Calculated properties

With HSE06@PBE, we obtain for CaMgMo2N6 (P1, #1) (+1% isotropic strain within the (010) plane) a calculated electronic band gap of 1.15 eV.

With GGA-PBEsol, we obtain for NaHgPbSb (F-43m) a volume of 27.3 A^3/atom.

With r²SCAN, we obtain for CoInSc2 (P4/mmm, #123) (remark: doubtful) a total magnetic moment per atom of 0.24 μB/atom.

Calculations on AsLi2S4Tl (I-42m, #121) (+1.5% (100) biaxial strain, out-of-plane dimension fixed) with r²SCAN yield a median photon energy of the optical transitions of 5.909 eV, a strain energy of 1.913 meV/atom and a mean in-plane stress (negative in compression) of 0.962 GPa.

With rVV10, we obtain for Ge4N2PbZn (P-6m2, #187) a density of states N(E) averaged over approximately EF ± 0.2 eV of 0.376 states/eV per atom.

With r²SCAN, we obtain for Cu9Pd2Pt (P4/mmm, #123) ([100] axis strained uniaxially by -3%) a length of lattice vector c of 11.19 Å, a ρ of 10.92 g/cc, an average distance from each atom to its closest neighbor of 2.580 Å, a d_min(Pd–first shell) of 2.579 Å, a maximum distance from Pd to its first-shell neighbors of 2.638 Å and a ⟨ε⊥⟩ of 1.334 %.

Calculations on CuK5O2Te (P4/mmm, #123) with MACE-MPA-0 (machine-learned potential) yield a C44 of 4.60 GPa, a ν (Hill average) of 0.330, a polycrystalline P-wave velocity of 3.648 km s⁻¹, a shear sound speed (polycrystalline) of 1.837 km s⁻¹ and a Debye temperature from elastic wave velocities of 198.5 K.

With GGA-PBEsol, we obtain for ordered TiNiGe0.25Si0.75 (Pm, #6) ([100] axis strained uniaxially by -0.5%) a density of states N(E) averaged over approximately EF ± 0.4 eV of 0.538 states/eV per atom, a strain energy of 0.249 meV/atom and a stress along the uniaxial loading direction (positive for tension) of -1.136 GPa.

Calculations on B3Ca5FO9 (Cm, #8) ([100], [010] shear strain component = +6.75%) with vdW-DF yield an electron band mass of 0.60 mₑ.

With r²SCAN, we obtain for ordered In0.8Ga0.2P0.8Sb0.2 (Imm2, #44) (remark: doubtful) a mh* (harmonic average over directions) of 0.136 mₑ.

With PBEsol+SOC, we obtain for InIr7 (Fm-3m, #225) (lattice parameters set to Pt7In values) a calculated electronic band gap of 0.00 eV.

With PBEsol+DMFT, we obtain for CoFeRu4Sc6 (P4/mmm, #123) ([100] axis strained uniaxially by +1%) a largest lasting magnetic moment of any d shell in the paramagnetic regime of 1.187 μB, a highest instantaneous on-site magnetic moment of the d electrons of 1.978 μB and a mass enhancement m*/m of 1.740.